DFT results

When TeAsI (space group P21/m) is calculated with r2SCAN+D3(BJ), the cell length a is 6.905 Å, the lattice constant b is 4.047 Å, the c-axis length is 7.085 Å, the density ρ is 5.527 g/cc, the average distance from each atom to its closest neighbor is 2.825 Å and the mean interatomic distance between arsenic and its 6 nearest neighbouring atoms is 2.929 Å.